Simulation summary

We ran r²SCAN on the 121Sb nuclear gamma resonance (NGR) spectrum of orthorhombic Ir₂Sb₂TaY [Pmn2₁, #31] and found that its mean isomer shift δ with respect to InSb is 2.40 mm/s. When the 121Sb nuclear gamma resonance (NGR) spectrum of orthorhombic InNb₁₂Sb₃ [Pmmm, #47] is calculated with r²SCAN, the mean isomer shift δ with respect to InSb is 3.24 mm/s. We ran r2SCAN+rVV10 on the 121Sb Mössbauer spectrum of GeSb2Te4 [R3m] and found that its mean isomer shift δ with respect to InSb is -5.97 mm/s. When the 121Sb nuclear gamma resonance (NGR) spectrum of monoclinic Ba₃In₂Sb₄ [C2/m, #12] is calculated with r2SCAN+rVV10, the mean isomer shift δ with respect to InSb is 0.17 mm/s. When the 121Sb nuclear gamma resonance (NGR) spectrum of triclinic Mg₄O₉Sb₂ [P-1, #2] is calculated with r²SCAN, the mean isomer shift δ with respect to InSb is 7.79 mm/s. When the 121Sb nuclear gamma resonance (NGR) spectrum of orthorhombic FrKSb₃ [Fmmm, #69] is calculated with r2SCAN+rVV10, the mean isomer shift δ with respect to InSb is -1.12 mm/s. When the 121Sb Mössbauer spectrum of Sr2Pd3ZnSb4 [P-4m2] is calculated with r²SCAN, the mean isomer shift δ with respect to InSb is 0.25 mm/s. We ran r²SCAN on the 121Sb nuclear gamma resonance (NGR) spectrum of tetragonal CuPd₄Sb₂ [P4/mmm, #123] and found that its mean isomer shift δ with respect to InSb is 1.96 mm/s. We ran r²SCAN on the 121Sb nuclear gamma resonance (NGR) spectrum of tetragonal La₂Pd₃PtSb₄ [P-4m2, #115] and found that its mean isomer shift δ with respect to InSb is 0.68 mm/s. We ran r2SCAN+rVV10 on the 121Sb nuclear gamma resonance (NGR) spectrum of orthorhombic AgSb₅ [Cmmm, #65] and found that its mean isomer shift δ with respect to InSb is -2.22 mm/s. When the 121Sb nuclear gamma resonance (NGR) spectrum of orthorhombic Ni₂Sb₂Ta [Pnma, #62] is calculated with r2SCAN+rVV10, the mean isomer shift δ with respect to InSb is -2.20 mm/s. We ran r²SCAN on the 121Sb Mössbauer spectrum of Sb6O13 [Imm2] and found that its mean isomer shift δ with respect to InSb is 3.14 mm/s.